Task: estimate the AM05 result for AlPt2Si2 (#12).
Answer: formation energy -0.6 eV per atom

Task: estimate the DFT-LDA result for Hf2GeAs3 (#115) (remark: doubtful: it includes the strain energy of another functional's geometry).
Answer: formation energy -0.8 eV per atom

Task: estimate the HSE06 hybrid DFT result for GaAlTe3 (#155) (remark: doubtful: it includes the strain energy of another functional's geometry).
Answer: formation energy -0.3 eV per atom

Q: What does DFT-LDA give for GaAl2BP4 (#6)?
A: The formation energy is -0.4 eV per atom.

Task: estimate the PET-MAD-S 1.6 (machine-learned potential) result for Sr2Ca4TeSe4S (#5).
Answer: formation energy -2.3 eV per atom

Task: estimate the DFT (PBEsol) result for ordered Ba0.25Sr0.75O2 (#71).
Answer: V/N 14 Å³ per atom

Task: estimate the DFT (PBEsol) result for NbNi4 (#87) (remark: without LO-TO splitting).
Answer: highest-frequency Γ mode without LO–TO splitting 248 1/cm

Task: estimate the DFT (PBEsol) result for NaLaHfSnO6 (R3) (remark: doubtful).
Answer: hole conductivity effective mass (directional harmonic mean) 1.554 mₑ